Simulation summary

Cu$_{2}$HfO$_{4}$V in No. 123, 16 GPa
functional: r²SCAN
average DOS within approximately ±0.2 eV of the Fermi level: 0.250 states/eV per atom
DOS spin polarization near E$_{F}$: 14.10 %
largest local magnetic moment (spin contribution): 2.343 Bohr magnetons

CdMn2Te3 in P3m1, +1% uniaxial strain along [0001]
functional: GGA-PBEsol
average DOS within approximately ±0.4 eV of the Fermi level: 0.304 states/eV per atom
largest local magnetic moment (spin contribution): 4.168 Bohr magnetons